Calculated properties

* C8H14N2O9Sr (space group C2/c), (20-1) surface, ending in O (out of H2O) over C, C, H2O, HO2, C, H, N, HO, C, SrC2H4O, C, HO, N, H, C, HO2, H2O, C, C, H2O and HO2, from the bulk band edges: r2SCAN+rVV10 electron affinity χ 1.83 eV
* La2MgZnTe5 (space group Cmc21), Te vacancy, site 4a at 0 0.29 0.02: r2SCAN+rVV10 with HSE06 band edges (remark: further charges may be stable) ZPL for capture of a valence-band hole (initial charge state +1) 1.03 eV, lattice relaxation energy for hole capture by the +1 charge state 0.30 eV, mean phonon energy ħω for hole capture at q = +1 16 meV, lower bound on the Huang–Rhys factor S for hole capture in charge state +1 18.6, classical activation energy for non-radiative capture of a hole by the defect with charge +1 0.44 eV, peak photon energy emitted if hole capture by the +1 charge state is radiative 0.73 eV
* Bi2Se3 (space group C2/m), F on Se's site, site 4i at 0.43 0 0.14: DD-RSH-CAM (+1/0) donor level above the valence band 0.80 eV, (+1/0) donor level below the conduction band 0.00 eV
* ZnBeTe2 (space group Pmn21), (100) surface, ending in ZnBeTe2 over ZnBeTe2: r2SCAN+rVV10 average surface stress (fxx + fyy)/2 (positive in tension) 0.3 N/m
* MnU2N3 (space group Immm), (011) surface, ending in Mn over N: r²SCAN work function 3.93 eV
* TiVF6(100) surface (space group Fm-3m, No. 225), F termination above TiVF4, from the bulk band edges: r2SCAN+U electron affinity χ 4.72 eV
* K2Te3 (space group Pnma), Te vacancy, site 4c at 0.24 0.25 0.79: r2SCAN+rVV10 with HSE06 band edges (remark: further charges may be stable) (0/-2) transition level above the valence band 1.03 eV, (0/-2) transition level below the conduction band 0.23 eV
* alpha-alumina (space group R-3c, No. 167), Cl–Cl defect pair (Cl_{O}–Cl_{O}): r²SCAN (remark: the host may rearrange around Cl_O(-1)) pairing energy (> 0 is attractive) for Cl_{O}[-1] + Cl_{O}[+1] ⇌ (Cl_{O}–Cl_{O})[0] 1.53 eV
* garnet YAG, migration of the He interstitial, q=0: r²SCAN migration barrier Em in the [1 -1 1] direction 1.14 eV, upper limit of the migration energy for three-dimensional diffusion 1.39 eV
* kesterite Ag2ZnGeS4, Ge vacancy, optimal growth conditions for forming the defect: r2SCAN with HSE06 band edges (remark: further charges may be stable) formation energy (charge +2, Fermi level at VBM) 0.92 eV, formation energy (charge +1, Fermi level at VBM) 1.63 eV, formation energy (charge 0, Fermi level at VBM) 2.46 eV, formation energy (charge -1, Fermi level at VBM) 3.92 eV, formation energy (charge -2, Fermi level at VBM) 5.43 eV, formation energy (charge -3, Fermi level at VBM) 7.70 eV
* Gd2AlGe2(100) surface (space group C2/c, No. 15), half a plane of Al termination above Ge: r²SCAN displacement of surface aluminum atoms away from the middle of the slab -0.41 Å
* palmierite-type Ba3Nb2O8(10-11) surface (space group R-3m, No. 166), half a plane of Ba termination above Ba and O, from the bulk band edges: HSE06 valence band maximum below the vacuum level 5.79 eV
* octalithium silicate(11-20) surface (space group P6_3cm, No. 185), O termination above 3 Li (out of Li3O) and Li2O2: r²SCAN displacement of surface oxygen atoms away from the middle of the slab -0.01 Å
* baddeleyite-type hafnium oxide, Ti–Sr defect pair (Ti_{Hf}–Sr_{Hf}): PBE0 pairing energy (> 0 is attractive) for Sr_{Hf}[-2] + Ti_{Hf}[0] ⇌ (Sr_{Hf}–Ti_{Hf})[-2] 0.49 eV, pairing energy (> 0 is attractive) for Sr_{Hf}[-2] + Ti_{Hf}[-1] ⇌ (Sr_{Hf}–Ti_{Hf})[-3] -0.20 eV
* TaCo2B(001) surface (space group P2_1/c, No. 14), Ta termination above B: r²SCAN local magnetic moment of the topmost Co atoms 1.41 μ_B
* Ag2CdGeTeSe3(110) surface (space group Cm, No. 8), half a plane of Se termination above Cd and, on the other side, half a plane of Se termination above Ag and Se: r2SCAN+rVV10 average surface formation energy 0.51 J/m2, average of the principal surface stresses (mean of both faces, tension positive) 0.3 N/m
* Sc4TiN5(110) surface (space group I4/mmm, No. 139), Sc4TiN5 termination above Sc4TiN5: r²SCAN displacement of surface titanium atoms away from the middle of the slab -0.28 Å, displacement of surface scandium atoms away from the middle of the slab -0.03 Å
* dibarium silicide (space group Pnma, No. 62), K incorporated on the Ba sublattice, 4c position, (x, y, z) = (0.02, 0.25, 0.17), growth chemical potentials minimizing the defect's E_form: r2SCAN with HSE06 band edges formation energy (charge 0, Fermi level at VBM) 0.84 eV, formation energy (charge -1, Fermi level at VBM) 0.84 eV
* NASICON-type rubidium zirconium phosphate, H interstitial, optimal growth conditions for forming the defect: r2SCAN with HSE06 band edges formation energy (charge +1, Fermi level at VBM) -1.91 eV, formation energy (charge 0, Fermi level at VBM) 3.10 eV, formation energy (charge -1, Fermi level at VBM) 6.70 eV
* NiPtSb4(110) surface (space group P2/m, No. 10), 2 Sb termination above NiPt: r²SCAN average surface stress (fxx + fyy)/2 (positive in tension) 0.1 N/m
* La3MoN5(112) surface (space group I4/mcm, No. 140), half a plane of La4N2 termination above 2 N: r²SCAN E_surf 1.01 J/m2
* barium copper sulfur fluoride(102) surface (space group P4/nmm, No. 129), CuF termination above Ba: r²SCAN E_surf 0.47 J/m2
* alpha-quartz silica, vacancy–Zr defect pair (V_{O}–Zr_{Si}): r²SCAN (remark: Zr_Si–v_O(+2) may not be converged) pairing energy (> 0 is attractive) for Zr_{Si}[0] + V_{O}[+2] ⇌ (Zr_{Si}–V_{O})[+2] 1.79 eV
* MgSO4 (space group Pnma), F on O's site, site 4c at 0.12 0.25 0.77, in the growth that favours it most: r2SCAN with HSE06 band edges defect formation energy E^f for a mid-gap Fermi level 1.35 eV
* K3VO3S (space group P2_1/m, No. 11), vanadium vacancy: r2SCAN with HSE06 band edges (remark: further charges may be stable) ZPL for capture of a valence-band hole (initial charge state 0) 3.03 eV, lattice relaxation energy for hole capture by the 0 charge state 0.86 eV, mean phonon energy ħω for hole capture at q = 0 72 meV, lower bound on the Huang–Rhys factor S for hole capture in charge state 0 11.9, classical activation energy for non-radiative capture of a hole by the defect with charge 0 1.38 eV, peak photon energy emitted if hole capture by the 0 charge state is radiative 2.18 eV
* PtP2S6 (space group C2, No. 5), Se incorporated on the S sublattice, 4c position, (x, y, z) = (0.24, 0.16, 0.24), growth chemical potentials minimizing the defect's E_form: r2SCAN+rVV10 with HSE06 band edges (remark: further charges may be stable) defect formation energy E^f for a mid-gap Fermi level 0.18 eV
* CdGe0.625Si0.375As2 (space group I-42d, No. 122), random solid solution: r2SCAN+rVV10 ⟨dNN(Ge–As)⟩ 2.43 Å, ⟨dNN(Si–As)⟩ 2.36 Å
* Cs2KVF6(01-12) surface (space group R-3m, No. 166), half a plane of Cs termination above F, from the bulk band edges: r2SCAN+U electron affinity χ 1.36 eV
* Cs2CdSn3Se8 (space group P2_12_12_1, No. 19), N incorporated on the Se sublattice, Wyckoff site 4a, x = 0.02, y = 0.11, z = 0.74: r2SCAN+rVV10 with HSE06 band edges (remark: further charges may be stable) (0/-1) acceptor level above the valence band 1.02 eV, (0/-1) acceptor level below the conduction band 1.00 eV
* CuAlP2S6 (space group R3, No. 146): r2SCAN+rVV10 E_exf per unit area 18.3 meV/Å^2, energy cost per atom of exfoliating a layer 56 meV per atom, work function difference ΔΦ between the two faces of the monolayer 0.64 eV, layer thickness d (between outermost atomic centres) 3.21 Å
* Hf5TaC6 (space group C2/m, No. 12), dilute Si impurity: r²SCAN (remark: it replaces C; with a chemical potential of -1.38 eV for the replaced atom) heat of solution ΔH_sol from the pure element 2.16 eV
* FeSi-type manganese monosilicide, Mn/Si site exchange, charge: 0: r²SCAN energy cost of swapping two nearby atoms 2.85 eV